Computed values

crystal	symmetry	case	theory	remark	result
monoclinic ZrO2	-	complex of a calcium-for-zirconium substitution and a silicon-for-zirconium substitution (CaZr–SiZr), global-minimum configuration found for each charge state	DD-r²SCAN	not checked against measurements	minimum principal component of the elastic dipole tensor, charge state -2, Fermi level at the valence band maximum (positive for expansion) -6.8 eV; intermediate principal component of the defect elastic dipole in charge state -2, Fermi energy at the valence-band maximum, positive for a defect that expands the host 11.8 eV; maximum principal elastic dipole, charge -2, E_F − E_VBM = 0 (positive for expansion) 20.4 eV
WC	P-6m2	WC-type structure, in uniaxial strain normal to (0001), lateral lattice held	PBEsol	past the first instability in r2SCAN	true tensile stress at 15% strain 92.0 GPa; true tensile stress at 18% strain 100.5 GPa; true tensile stress at 21% strain 106.1 GPa; true tensile stress at 24% strain 109.1 GPa; true tensile stress at 27% strain 110.0 GPa; true tensile stress at 30% strain 109.6 GPa
SiI2OCH3 adsorbed on Si-terminated NbSi2(10-12) precovered with 11.7 O per nm²	-	1.53 nm² surface supercell	RPBE//rev-vdW-DF2	the same calculation in rev-vdW-DF2 missed its lab check on clean surfaces; the surface itself rearranges; the layer rearranges into a lower form than its reference; may include a further rebuilding of the surface	E_form relative to CH4, H2O, SiH4, HI and H2 gases -1.08 eV
1H-MoS2 monolayer (free-standing) with two nearest-possible S vacancies on opposite faces, plus one Si atom	-	-	RPBE-D3(0) on r²SCAN+rVV10 geometries	barely checked against measurements	E_ads at the preferred site (vs. isolated atom, > 0 if bound) 3.90 eV
a single Pd adatom at a B step (with a triangular microfacet) of Hf(0001)	-	-	transition-state theory on RPBE with PBEsol's prefactor	the same calculation in r2SCAN+rVV10 missed its lab check on barriers; the program warned about an electronic state	hopping rate per path along the step edge, at its foot, at 25 °C 4.7e+09 s⁻¹; hopping rate per path along the step edge, at its foot, at 100 °C 1.4e+10 s⁻¹; hopping rate per path along the step edge, at its foot, at 250 °C 5e+10 s⁻¹
CH2CNH adsorbed on the Co/Si termination of CoSi2(110)	-	-	rev-vdW-DF2	-	N–H bond distance in the adsorbate 1.03 angstrom
reaction Ru(Me-amd)2(CO)2* → Ru(Me-amd)2(CO)* + CO* on Al-terminated RuAl(100) precovered with 13.6 H per nm²	-	1.61 nm² cell, Me-amd: N,N'-dimethylacetamidinate	harmonic transition-state theory on r²SCAN+rVV10//rev-vdW-DF2	the same calculation in rev-vdW-DF2 missed its lab check on clean surfaces' barriers; the barrier may be far too high, as the path may not begin at the reactant's lowest pose; the saddle is mainly another motion than the bond's breaking; may be too fast, as any rise to the separated fragments isn't counted	log₁₀ of the forward rate constant k_f (s⁻¹) at 200 °C -1.0; log₁₀ of the forward rate constant k_f (s⁻¹) at 300 °C 1.4; log₁₀ of the forward rate constant k_f (s⁻¹) at 400 °C 3.1; log10(s_r) at 300 °C, with s_r the reactive sticking coefficient without blocking by the layer 0.0
α-Al2O3	#167	complex of a lanthanum-for-aluminum substitution and a vacancy on the oxygen sublattice (LaAl–VO), charge +1, spin 1/2, about C1 symmetry, nucleus: Al with 5 O at 1.78 to 2.00 Å, 2.94 Å from the atom with the most spin	DD-PBE0 on HSE06 geometries	the sign means little, as η is near 1	²⁷Al nuclear quadrupole coupling constant (NQCC) 4.12 MHz
4H-SiC (P63mc) with In on 6.25% of the Si sites (3.0×10²¹ cm⁻³)	-	periodic array of neutral dopants, site beside 4 C (hexagonal), at the undoped r2SCAN lattice, site symmetry 3m, no spin-orbit coupling	HSE06 on r²SCAN geometries	not checked against measurements; another form is close in energy, and other methods may prefer it; unreliable, as the coarse k-mesh may polarize the carriers falsely; its carriers are neither clearly free nor bound	E_c(minority spin) − E_c(majority spin) 0.031 eV
β-Si3N4(0001) with 6.0 NH2 and 6.0 NH per nm²	-	band of the wag of NH2 bonded to Hf and Si (the lower in wavenumber of 2 such; one mode per cell) at the reacting site after the step N-H* + N-Hf(NH2)3* → (N)2Hf(NH2)2* + NH3 (earlier: HfCl4 binds at N-H and loses Cl as HCl, then NH3 replaces the grafted group's Cl with NH2, releasing HCl (three times)), 1.5 nm² cell	PBEsol	such values missed their lab check in r2SCAN+rVV10; the product may have lower forms; less sure, as it couples to atoms that were held	band position (harmonic approximation) 716 cm⁻¹
AlCl3 on I-precovered (6.6 nm⁻²) Al-terminated γ-TiAl(110)	-	1.37 nm² surface supercell	r²SCAN+rVV10//rev-vdW-DF2	the same calculation in rev-vdW-DF2 missed its lab check on clean surfaces; the surface itself rearranges; may include a further rebuilding of the surface; the slab's lower magnetic state isn't used; it binds differently on the clean surface	adsorption energy difference from the bare surface (positive if weaker) 1.26 eV
the product complex of the gas-phase ligand exchange Ta(CH3O)5 + Al(CH3)3 → Ta(CH3O)4(CH3) + Al(CH3O)(CH3)2	-	singlet	PBE0-D3(BJ)//ωB97X-D3(BJ)	not checked against measurements	298 K enthalpy referenced to the isolated reactants -178.7 kJ/mol
amorphous SiO2 with 4.1 OH groups/nm²	-	C atom (in C7H11NZr; bonded to 3 H and N; one of 2 alike) of the adsorbed product of the step O-H* + O-Zr(C5H5)(NMe2)2* → (O)2Zr(C5H5)(NMe2)* + HNMe2 (earlier: ZrCp(NMe2)3 binds at O-H and loses NMe2 as HNMe2), coverage 0.69 × 10¹⁴ cm⁻²	PBEsol ΔSCF on r²SCAN+rVV10 geometries	not checked against measurements; one small patch, and a learned potential made the glass; the surface is metastable, as it has a lower form; the product may have lower forms	carbon 1s binding energy minus that of carbon bonded to 3 hydrogen atoms and one nitrogen atom in gaseous ZrCp(NMe2)3 0.43 eV
gas-phase dissociation Fe(dmbd)(CO)3 → Fe(CO)3 + dmbd	-	dmbd: 2,3-dimethylbutadiene	ωB97M-V//ωB97X-D3(BJ)	not checked against measurements; the double hybrid and the other functionals disagree	BDE(0 K) 2.43 eV
cubic Al	#225	Si in solid solution	r2SCAN	this method missed its lab check on differences between solutes	equilibrium activation energy for diffusion by the vacancy mechanism, relative to its most stable site 1.35 eV
InGaZnO4 (amorphous)	-	O atom (neighbours Zn at 1.88 Å (which has 4 O), Zn at 2.02 Å (4 O), Zn at 2.03 Å (4 O), In at 2.31 Å (4 O); 2.54 Å from the defect) at an O vacancy holding one H (charge -1; as H on metal; the missing O was bonded to 2 In, 1 Ga and 1 Zn; nearest metals In at 1.8 Å, Zn at 1.9 Å, Ga at 2.3 Å, In at 2.6 Å and Zn at 3.0 Å)	r2SCAN	such values missed their lab check; a learned potential made the glass; it may ionize in a larger cell; metals trap two of the electrons, and in HSE06 such forms are almost never as stable as charge +1	NQCC C_Q for ¹⁷O 3.03 MHz; asymmetry parameter of the nuclear quadrupole interaction 0.83